We ran r2SCAN on Ba2CuInS4 (space group P21/c, No. 14) and found that its D_calc is 4.41 g/cc, its E_hull (compound itself excluded from the hull) is 48 meV per atom and its crystal binding energy relative to isolated atoms is 4.28 eV/atom.
When N3VW (space group Fddd, No. 70) is calculated with r2SCAN, the D_calc is 8.94 g/cc, the E_hull (compound itself excluded from the hull) is 110 meV per atom, the crystal binding energy relative to isolated atoms is 6.12 eV/atom and the DOS at the Fermi level is 0.35 per eV per atom.
When manganese ferrite (MnFe2O4) (space group Pm, No. 6) is calculated with r2SCAN+U, the D_calc is 4.94 g/cc and the E_hull (compound itself excluded from the hull) is 14 meV per atom. When MnFe2O4 (jacobsite, Fd-3m) is measured, the density is 5.1 g/cm³.
When Co3F12Ni (space group C2/c, No. 15) is calculated with r2SCAN+U, the D_calc is 4.15 g/cc and the E_hull (compound itself excluded from the hull) is 8 meV per atom.
When O4STi (space group Fmm2, No. 42) is calculated with r2SCAN+U+rVV10, the D_calc is 2.49 g/cc and the E_hull (compound itself excluded from the hull) is 94 meV per atom.
We ran r2SCAN on AlBHfO5 (space group P212121, No. 19) and found that its D_calc is 6.08 g/cc, its E_hull (compound itself excluded from the hull) is 148 meV per atom and its crystal binding energy relative to isolated atoms is 6.92 eV/atom.
We ran r2SCAN on scandium nitride (ScN) (space group Immm, No. 71) (no spin) and found that its D_calc is 4.03 g/cc, its crystal binding energy relative to isolated atoms is 6.12 eV/atom and its DOS at the Fermi level is 0.09 per eV per atom. As measured, ScN (phase not stated) has a density of 4.21 g/cm³ (theoretical density, cubic). As measured, ScN (rock-salt, Fm-3m) has a cohesive energy of 6.7 eV per atom.
When Co3Pd4Sc3Sn4Zr (space group R3m, No. 160) is calculated with PBEsol, the D_calc is 8.47 g/cc, the E_hull (compound itself excluded from the hull) is 86 meV per atom and the DOS at the Fermi level is 0.55 per eV per atom.
We ran r2SCAN+U on As2Cu2MnO8Zn (space group Pmma, No. 51) and found that its D_calc is 5.46 g/cc and its E_hull (compound itself excluded from the hull) is 35 meV per atom.
When Zn2AlPN4 (space group Pc) is calculated with r2SCAN+rVV10, the D_calc is 4.91 g/cc and the crystal binding energy relative to isolated atoms is 4.65 eV/atom.
When Fe3Mo2Si (space group P63/mmc, No. 194) is calculated with r2SCAN, the D_calc is 8.44 g/cc, the E_hull (compound itself excluded from the hull) is 23 meV per atom, the crystal binding energy relative to isolated atoms is 5.17 eV/atom and the DOS at the Fermi level is 0.50 per eV per atom.
We ran r2SCAN on CrGa (space group Pnma, No. 62) and found that its D_calc is 6.91 g/cc, its E_hull (compound itself excluded from the hull) is 77 meV per atom, its crystal binding energy relative to isolated atoms is 3.21 eV/atom and its DOS at the Fermi level is 0.44 per eV per atom.
We ran r2SCAN on Mn3SiTa2 (space group P63/mmc, No. 194) and found that its D_calc is 11.39 g/cc, its crystal binding energy relative to isolated atoms is 5.39 eV/atom and its DOS at the Fermi level is 0.735 per eV per atom.
We ran r2SCAN+rVV10 on Mg4HgO5 (space group P21/m) and found that its D_calc is 5.82 g/cc, its E_hull (compound itself excluded from the hull) is 52 meV per atom and its crystal binding energy relative to isolated atoms is 4.68 eV/atom.
We ran r2SCAN+rVV10 on LaBi3O6 (space group P21) and found that its D_calc is 8.63 g/cc, its E_hull (compound itself excluded from the hull) is 55 meV per atom and its crystal binding energy relative to isolated atoms is 4.82 eV/atom.
When Gd2O5Ru (space group C2/m, No. 12) is calculated with r2SCAN, the D_calc is 7.62 g/cc, the E_hull (compound itself excluded from the hull) is 28 meV per atom and the crystal binding energy relative to isolated atoms is 6.37 eV/atom.